DFT results

diamond cubic Si in Fd-3m, Bi on Si's site next to interstitial Si, charge +1, atom: Bi with 4 Si at 2.62 to 2.66 Å, part of the defect; r2SCAN ΔSCF (remark: such values missed their lab check, which had only other elements; one k-point can split like atoms by about 0.3 eV; the frozen core may make Bi's shifts too large); Bi 4f core-level binding energy shift relative to substitutional Bi on the Si site in charge state +1: -0.29 eV; initial-state contribution to the Bi 4f core-level shift relative to substitutional Bi on the Si site in charge state +1: -0.17 eV; final-state relaxation contribution to the Bi 4f BE shift (reference: Bi on the Si sublattice at charge +1): -0.12 eV